* LiAcI4 (C2/m): r2SCAN+rVV10 formation energy -1.58 eV per atom